Crystal  Symmetry  Case  Theory  Defect formation energy ΔH_D,q (q = 0, E_F = E_V) [eV]
O4 Sn1 Ti1  #8  antimony dopant on a tin site, Wyck. 2a, frac. coords. 0.68 0 0.65, most defect-favoring growth limit  r2SCAN with HSE06 band edges  0.35